| Formula | Case | Functional | d(Ga-Si) of the new bond, product [Å] |
|---|---|---|---|
| hydrogen-covered silicon (111) surface | reaction GaCl3(g) + H* → GaCl2* + HCl(g) (exchange with a surface group; the two bonds swap partners) at a surface Si atom, 1.15 nm² surface cell | r²SCAN+rVV10 | 2.37 |